We ran r2SCAN meta-GGA on Cu₃AgAl₃ in P1 (ordered, space group P1, 42% unlike pairs) and found that its density of states within about 0.4 eV of the Fermi energy is 0.263 states/eV per atom and its ΔE relative to the P1 ordered structure (50% unlike pairs) is 1.411 meV/atom.